First-principles data

Within rev-vdW-DF2, O3 on O/Ir(111) at an O precoverage of 9.7 atoms/nm² (in-plane cell area 1.03 nm²) (remark: the layer rearranges into a higher form than its reference, and a lower one may exist; it may split as it lands; the search may have missed a lower arrangement of the layer) is found to have a nearest-neighbour O_ads–Ir_surf distance of 2.00 Å and a maximum O-O bond length within the adsorbate of 1.43 Å.